Calculated properties

According to RPBE, a defect pair of substitutional boron and substitutional bismuth in germanium-I (at the experimental lattice parameters, charge state 0, C_3v symmetry) has a mean B–Ge distance over 3 neighbors of the defect B atom in a 64-site cell with one k-point of 2.121 Å.